First-principles data

Task: estimate the PBEsol result for Pt incorporated on the Ca sublattice in triclinic CaGe2O5 (1 in 4).
Answer: ΔE_sub 8.43 eV